TiF$_{3}$* decomposition to TiF$_{2}$* + F* on the Si termination of C49-TiSi$_{2}$(021) in the a < c < b cell setting | harmonic transition-state theory on rev-vdW-DF2 (remark: this method missed its lab check on barriers; the surface itself rearranges) | log10 of the forward rate coefficient in s⁻¹ at 200 °C 5.2 | log10 of the forward rate coefficient in s⁻¹ at 300 °C 6.6 | log10 of the forward rate coefficient in s⁻¹ at 400 °C 7.5 | lg(k$_{rev}$/s⁻¹) at 300 °C, site-normalised, unit coverages 8.3
La-substituted wurtzite Al$_{0.75}$Sc$_{0.25}$N (16.7% cation-site substitution), (0001)-oriented film at -2% epitaxial strain, biaxial, one Al$_{28}$Sc$_{12}$La$_{8}$N$_{48}$ special quasirandom structure, uniform switching through the hexagonal layered (h-BN-type) phase | LDA (remark: not checked against measurements) | energy barrier to polarisation reversal, ΔE$_{b}$ 373.8 meV per formula unit | energy difference between the reversed and initial states at fixed dopant positions -6.4 meV per formula unit | ferroelectric polarization P$_{s}$ along c, half of the total reversal 2P_s 115.4 μC/cm2